Computed values

DFT-PBE predicts that TiMoCoAl (Pmmm) (-3% biaxial strain in the (010) plane) has a lowest optical phonon at the zone centre (negative if imaginary) of 119.4 cm⁻¹. DFT-PBEsol predicts that Hf1 N6 Zr5 (P6̄m2) (+1.2% equibiaxial strain in (101̄0)) has a density of states within about 0.4 eV of the Fermi level of 0.282 states/eV per atom, an energy relative to the unstrained cell of 5.833 meV/atom and a mean in-plane stress, positive in tension of 6.705 GPa.